Calculated properties

Task: estimate the GGA-PBEsol result for monoclinic Na<sub>2</sub>Lu<sub>2</sub>SO<sub>3</sub> in C2 (remark: doubtful: the cell's symmetry or starting geometry may have kept it from a lower structure).
Answer: alloy formation enthalpy from the I41/amd parent compounds NaLuO<sub>2</sub> and NaLuS<sub>2</sub> 160.2 meV atom⁻¹